{"formula": "Rb2U2O7", "sg": "P21/c", "case": "(001) surface, ending in half a plane of O over O and O, from the bulk band edges", "xc": "r2SCAN meta-GGA", "electron affinity [eV]": 3.1}
{"formula": "Cu2MgGeSe4", "sg": "I-42m", "case": "(101) surface, ending in Se over Ge, from the bulk band edges", "xc": "r2SCAN meta-GGA", "electron affinity [eV]": 4.9}
{"formula": "chalcopyrite AgAlS2 (101)", "sg": "I-42d", "case": "top layer Ag, then S, from the bulk band edges", "xc": "HSE06 hybrid DFT", "electron affinity [eV]": 3.4}
{"formula": "Ag2VO2(PO4)", "sg": "C2/m", "case": "(201) face, top layer 2 Ag, then O, from the bulk band edges", "xc": "HSE06 hybrid DFT", "electron affinity [eV]": 4.3}
{"formula": "C14H10HgN6S2 (20-1)", "sg": "C2/c", "case": "top layer CNS (out of CHNS), then H (out of CH2), H (out of CH), a half layer of C, a half layer of C, Hg, HN, a half layer of C, a half layer of C, CHNS, C (out of CH), CH (out of CH2) and 2 N, from the bulk band edges", "xc": "r2SCAN+rVV10", "electron affinity [eV]": 4.4}
{"formula": "SrP7 (001)", "sg": "P21/c", "case": "top layer P, then P, P, P, P and P, from the bulk band edges", "xc": "HSE06 hybrid DFT", "electron affinity [eV]": 4.1}
{"formula": "Y2Mo3O12 (001)", "sg": "Pba2", "case": "top layer O, then Mo and O, from the bulk band edges", "xc": "HSE06 hybrid DFT", "electron affinity [eV]": 4.9}
{"formula": "Na2SnO3", "sg": "C2/c", "case": "(13-3) surface, ending in O over Na2SnO, from the bulk band edges", "xc": "HSE06 hybrid DFT", "electron affinity [eV]": 2.0}
{"formula": "MgSc2O4 (110)", "sg": "Fd-3m", "case": "top layer a half layer of O, then a half layer of Sc, a half layer of O and MgScO2, from the bulk band edges", "xc": "HSE06 hybrid DFT", "electron affinity [eV]": 1.6}
{"formula": "MgZnCoF6 (10-10)", "sg": "P-31c", "case": "top layer ZnF2 (out of ZnCoF4), then CoF2 (out of ZnCoF4) and Mg2F4, from the bulk band edges", "xc": "HSE06 hybrid DFT", "electron affinity [eV]": 2.0}
{"formula": "Hf2Pd2InBi (101)", "sg": "I-42d", "case": "top layer Pd, then HfBi, Pd and HfIn, from the bulk band edges", "xc": "r2SCAN meta-GGA", "electron affinity [eV]": 3.7}
{"formula": "Sn2Nb2O7 (11-1)", "sg": "C2/m", "case": "top layer 2 O, then SnNb, from the bulk band edges", "xc": "r2SCAN meta-GGA", "electron affinity [eV]": 5.0}
{"formula": "AgInS2 (10-11)", "sg": "R-3m", "case": "top layer a half layer of Ag, then S, from the bulk band edges", "xc": "HSE06 hybrid DFT", "electron affinity [eV]": 5.2}
{"formula": "VRuAs (111)", "sg": "F-43m", "case": "top layer As, then Ru, from the bulk band edges", "xc": "HSE06 hybrid DFT", "electron affinity [eV]": 4.3}
{"formula": "Sn2H3CPO3Cl2", "sg": "P-1", "case": "(01-1) surface, ending in SnH over Cl, from the bulk band edges", "xc": "HSE06 hybrid DFT", "electron affinity [eV]": 2.0}
{"formula": "TiNbSbO6 (01-1)", "sg": "P-1", "case": "top layer O (out of NbO), then O, O, Nb (out of NbO) and Sb, from the bulk band edges", "xc": "r2SCAN meta-GGA", "electron affinity [eV]": 5.0}
{"formula": "Ba4B2ON4 (100)", "sg": "Cmce", "case": "top layer Ba, then BN2, from the bulk band edges", "xc": "HSE06 hybrid DFT", "electron affinity [eV]": -0.5}
{"formula": "CsMnI3 (10-10)", "sg": "P63/mmc", "case": "top layer CsI, then 2 I, from the bulk band edges", "xc": "r2SCAN+U+rVV10", "electron affinity [eV]": 2.0}
{"formula": "Ni2V2O7 (110)", "sg": "C2/m", "case": "top layer O, then O and Ni, from the bulk band edges", "xc": "r2SCAN+U", "electron affinity [eV]": 5.4}
{"formula": "BaTe2F10 (40-1)", "sg": "C2/c", "case": "top layer F (out of 3 F), then TeF (out of TeF2), F (out of TeF2), 2 F (out of 3 F) and Ba, from the bulk band edges", "xc": "r2SCAN+rVV10", "electron affinity [eV]": 2.0}
{"formula": "Bi4CoAl7O18 (100)", "sg": "P2", "case": "top layer Bi, then AlO4, from the bulk band edges", "xc": "r2SCAN+U", "electron affinity [eV]": 2.1}
{"formula": "Cu2MgSiSe4 (103)", "sg": "I-42m", "case": "top layer Se, then Si, from the bulk band edges", "xc": "HSE06 hybrid DFT", "electron affinity [eV]": 3.8}
{"formula": "Li2EuGeS4 (110)", "sg": "I-42m", "case": "top layer a half layer of Li, then S, from the bulk band edges", "xc": "HSE06 hybrid DFT", "electron affinity [eV]": 2.7}
{"formula": "C8H10K2N2Zn (010)", "sg": "C2/c", "case": "top layer 2 H, then a half layer of H and 2 C, from the bulk band edges", "xc": "HSE06 hybrid DFT", "electron affinity [eV]": 0.2}